Computed values

Task: estimate the r2SCAN+D3(BJ) result for cubic GeBr4 (P-43m) (biaxially strained by +1.5% in the (001) plane) (remark: doubtful).
Answer: direction-averaged hole mass m_h (harmonic mean) 2.474 m_0

Q: What does mBJ give for cristobalite-type BPO4 (I-4) (-1.6% biaxial strain in the (001) plane)?
A: The direction-averaged hole mass m_h (harmonic mean) is 5.091 m_0.

Task: estimate the PBE result for trigonal CO2 (P3221) (pressure: 2.5 GPa) (remark: doubtful).
Answer: direction-averaged hole mass m_h (harmonic mean) 1.770 m_0

Q: What does PBEsol give for cubic potassium lanthanum bromide (K3LaBr6) (Fm-3m) (remark: doubtful)?
A: The direction-averaged hole mass m_h (harmonic mean) is 1.901 m_0.